Li2ThGeSe4 in P2/m / HSE06 / calculated band gap 1.50 eV
intermetallic Mg3Y in Pm-3m, No. 221 / WC (remark: without LO-TO splitting) / top zone-centre optical mode 229 1/cm